Calculated properties

| crystal | space group | system | functional | remark | result |
|---|---|---|---|---|---|
| amorphous oxide with a metal composition of In:Ga:Zn = 1:1:2 | - | O atom (bonded to 1 In and 3 Zn; 3.75 Å from the defect) at an O vacancy holding one H (charge +1; as H on metal; the missing O was bonded to 1 In and 2 Zn; nearest metals Zn at 1.8 Å, Zn at 1.9 Å, In at 2.8 Å, Zn at 2.8 Å and Zn at 3.3 Å) | r²SCAN | not checked against measurements; a learned potential made the glass; without the cell's charged background, about 0.2 eV higher per unit of positive charge; with the core hole its sign may differ | initial-state oxygen 1s core-electron binding energy minus its mean value in the film without defects 0.69 eV; initial-state O 1s core-level binding energy shift relative to the same atom in the defect-free structure 0.20 eV |
| gaseous Ni(CO)3 | - | name: tricarbonylnickel | PBE0-D3(BJ)//ωB97X-D3(BJ) | not checked against measurements | EA (vertical) 1.01 eV; electron affinity E(optimized neutral) − E(optimized anion) 1.21 eV; anion vertical detachment energy 1.29 eV |
| AlN | P63mc, #186 | ordered Sc-for-Al substitution (1 per 2 Al sites), WZ structure, P3m1 AlScN2 cell, charge state q = 0, Sc substituted on whole (0001) planes, tension ∥ [0001], other σij = 0 | r²SCAN | - | relative change in volume ΔV/V0 under 15% tensile strain 7.8 %; relative change in volume ΔV/V0 under 17.5% tensile strain 9.8 %; relative change in volume ΔV/V0 under 20% tensile strain 12.1 %; relative change in volume ΔV/V0 under 22.5% tensile strain 14.5 % |
| rutile TiO2 | - | (101) film clamped to the lattice of RhO2, space group P21/c, the ideal rutile cell's axes | LDA | the same calculation in r2SCAN+rVV10 missed its lab check; r2SCAN+rVV10 missed a lab check of how strain shifts anatase's soft mode; undoped rutile TiO2 comes out much too soft | frequency of the soft mode polarized along a 128 cm⁻¹; frequency of the soft mode polarized along b 162 cm⁻¹; soft-mode wavenumber along c 128 cm⁻¹; soft-mode fraction of the ionic dielectric tensor component ε_ion,aa 0.82; soft-mode fraction of the ionic dielectric constant along b 0.91; relative contribution of the soft mode to the lattice dielectric constant along c 0.32 |
| SiH3N(C(CH3)(NCH3))(CH3) adsorbed on Ni/Si-terminated NiSi(010) (axes b < a < c) | - | - | optB88-vdW//rev-vdW-DF2 | the same calculation in rev-vdW-DF2 missed its lab check | adsorption energy (negative values indicate binding) -1.97 eV; formation energy relative to CH4(g), NH3(g), SiH4(g) and H2(g) 2.20 eV |
| individual Mo atom on a free-standing 1H-WSe2 membrane with a single-atom W vacancy | - | - | RPBE on r2SCAN+rVV10 geometries | not checked against measurements; a trap on the path costs more to leave; from below, a trap on the path costs more to leave; leaving the opening costs more | through-sheet diffusion barrier from above, starting at the landing site 0.03 eV; out-of-plane diffusion barrier across the sheet from the bottom side, from the landing site 0.03 eV |
| CH2NH2(ads) → CHNH2(ads) + H(ads) on Si-terminated TaSi2(10-12) | - | - | r2SCAN+rVV10//rev-vdW-DF2 | the same calculation in rev-vdW-DF2 missed its lab check | activation barrier relative to the adsorbed reactant 1.28 eV |
| GaInO4Zn | R3m, #160 | rhenium at the indium position | HSE06 | - | shortest Re–O bond length, q = +4 1.83 Å; off-centre displacement of the Re atom at charge +4 0.12 Å; shortest Re–O bond length, q = +3 1.84 Å; off-centre displacement of the Re atom at charge +3 0.08 Å; shortest Re–O bond length, q = +2 1.95 Å; off-centre displacement of the Re atom at charge +2 0.01 Å |
| m-O2Zr | - | carbon at the oxygen position, charge -2, on the O site with 4 Zr at 2.15 to 2.27 Å, atom: C with 4 Zr at 2.12 to 2.17 Å and 3 O at 2.64 to 2.73 Å, part of the defect | r2SCAN ΔSCF | such values missed their lab check | initial-state term of ΔEB(C 1s) (reference: interstitial C, defect charge +4) -10.40 eV |
| gas-phase reaction Zr(NMe2)4 + H2S → Zr(NMe2)3(SH) + HNMe2 | - | - | transition-state theory on ωB97M-V//PBE0-D3(BJ) | not checked against measurements; the reactants first form a complex; the barrier from the reactants' complex may be much higher | log10 of the rate per molecule in s⁻¹ at a co-reactant partial pressure of 100 Pa and 200 °C 2.0; log10 of the rate per molecule in s⁻¹ at a co-reactant partial pressure of 100 Pa and 300 °C 2.1; log10 of the rate per molecule in s⁻¹ at a co-reactant partial pressure of 100 Pa and 400 °C 2.1 |
| (010)-oriented 180° domain boundary in polar orthorhombic HfO2, space group Pca2_1 | - | with the tetragonal pattern kept and the polar layers in register | r²SCAN | not checked against measurements | domain wall energy 387 mJ/m²; domain-wall migration barrier for a one-step shift of the whole wall, with O staying in its cation tetrahedron 85.9 mJ/m²; cross-wall polarization change (O staying in its cation tetrahedron) 104.2 μC/cm² |
| an adlayer of N(CH3)2 on Si-terminated hexagonal MoSi2(10-11) | - | 1.07 nm² cell | r2SCAN+rVV10//rev-vdW-DF2 | not checked against measurements; the surface itself rearranges; at best metastable in rev-vdW-DF2; may be far too high, as forms that rebuild the surface were set aside | Ē_f per adsorbate (θ = 7.5 nm⁻², zero of energy: CH4(g), NH3(g), H2(g)) 2.65 eV |
| alpha-quartz O2Si | - | chromium at the silicon position, charge -1, spin 3/2, about C2 symmetry, nucleus: O with 1 Si at 1.57 Å and 1 Cr at 1.85 Å, 1.85 Å from the atom with the most spin, mean of 2 alike | DD-PBE0 on HSE06 geometries | - | isotropic hyperfine parameter a for ¹⁷O -8.55 MHz; electron–nuclear dipolar coupling constant T for ¹⁷O (A∥ = A_iso + 2T) -2.01 MHz; ¹⁷O NQCC -3.06 MHz; Voronoi spin population of the atom 0.051 electrons |
| polar Pca2₁ phase of ZrO2 with 18.8 cat.% Sm and compensating vacancies on 4.69% of O sites | - | zero stress, one Zr26Sm6O61 special quasirandom structure (SQS) | r2SCAN+rVV10 | not checked against measurements; the polar phase is strongly distorted | a 5.270 Å; lattice parameter b 5.160 Å; cell parameter c 5.185 Å |
| Ru(0001) surface with a 1/4 ML p(2×2) oxygen adlayer in hcp hollow sites | - | Ru atom (in C14H17Ru; bonded to 10 C) of the adsorbed product of the step Ru(EtCp)2 → C14H17Ru* + H* (Ru(EtCp)2 dissociates at a C-H bond of an ethyl's CH3), coverage 0.99 × 10¹⁴ cm⁻² | PBEsol ΔSCF on r2SCAN+rVV10 geometries | its lab check passed, but had no case like this; the product may have lower forms; less sure for a transition metal in a compound | Ru 3d5/2 core-level binding energy relative to EF (calibrated against one experimental peak) 280.03 eV; Ru 3d5/2 CLS relative to the substrate component 0.04 eV |
| fifth transition state in the aqueous cleavage of the Si-N bond of Si(NH2)2(OH)-NHSiH3 (a cluster model of silicon nitride) by HF2⁻ with NH4⁺ | - | 3 further explicit waters, etchant at 1 mol/L, its parts already together, associative path; at this point: H transfer | ωB97M-V/SMD//B3LYP-D4 | - | WBI of the Si–N bond to the leaving group 0.45; net atomic charge of the silicon centre from intrinsic atomic orbitals 1.84 e; leaving-nitrogen IAO charge -0.93 e |
| loss of I⁻ from CFBrI on gas-phase electron attachment to leave neutral CFBr | - | - | ωB97M-V//ωB97X-D3(BJ) | not checked against measurements | thermochemical threshold at 0 K -1.76 eV |
| polar Pca2₁ phase of ZrO2 with 6.25 cat.% Ba and compensating vacancies on 3.12% of O sites | - | zero stress, one Zr30Ba2O62 special quasirandom structure (SQS) | r2SCAN+rVV10 | not checked against measurements | calculated band gap (counting any defect levels) 4.15 eV |
| H-covered Al(110) at a coverage of 13.3 H atoms/nm², starting from the clean surface | - | reaction H(g) → H(surface), 0.90 nm² surface cell | RPBE//r2SCAN+rVV10 | r2SCAN+rVV10 missed its lab check; a rebuilt layer, which a real surface needn't reach | average reaction energy from zero to this coverage -2.17 eV |
| cubic O3SrTi | - | interstitial tantalum, under the most favourable growth conditions for the dopant, Δμ_Ta = 0 eV relative to the elemental phase | r2SCAN with HSE06 band edges + a polaron self-interaction correction | a lower state may be missing; not checked against measurements | formation energy at the VBM for charge state +4 -6.68 eV |
| heavily hafnium-doped ZnO (P63mc, 6.25% of the zinc replaced, 2.6×10²¹ dopant atoms/cm³) | - | periodic neutral impurities, r2SCAN lattice of the undoped host, spin-orbit coupling neglected | LAK on r2SCAN geometries | the same calculation in HSE06 missed its lab check | calculated shift in bandgap energy from the undoped to the doped crystal (host-like band edges) -0.183 eV |
| Li5N3Ni3 | P-62m, #189 | (11-20) single crystal, in-plane transport perpendicular to [0001], fully diffuse surface scattering (p = 0) | r2SCAN + a Boltzmann size-effect model | not checked against measurements; its bulk resistivity comes from a calculation that missed its lab check | resistivity at 295 K for a film thickness of 5 nm 135 micro-ohm cm; resistivity at 295 K for a film thickness of 10 nm 93.0 micro-ohm cm; resistivity at 295 K for a film thickness of 20 nm 70.2 micro-ohm cm |
| gas-phase reaction AlCl(NMe2)2 → Al(NMe2)2 + Cl | - | - | r2SCAN-D4//PBE0-D3(BJ) | not checked against measurements | BDE at 298 K 498.1 kJ mol⁻¹ |
| Ir2La3 | R-3, #148 | after r2SCAN structural relaxation | LAK + Boltzmann transport with a constant relaxation time | the same calculation in r2SCAN missed its lab check on Hall coefficients for a constant mean free path; the structure isn't fully relaxed | ordinary Hall coefficient for B ∥ a and ωcτ ≪ 1 at 295 K (RH < 0 for electrons) 0.135 ×10⁻¹⁰ m³/C; 295 K low-field ordinary Hall coefficient (B along c, electrons negative, holes positive) -10.4 ×10⁻¹⁰ m³/C; ordinary Hall effect (OHE) coefficient averaged over orientations at 295 K (weak field, negative for electrons) -3.39 ×10⁻¹⁰ m³/C |